Simulation summary

[PBEsol] monoclinic neptunium disilicide (NpSi2) (space group No. 15), +4.5% biaxial strain in the (001) plane: near-Fermi-level density of states (DOS, window half-width ≈ 0.4 eV) = 1.976 states/eV per atom, mean biaxial stress (tension positive) = 7.155 GPa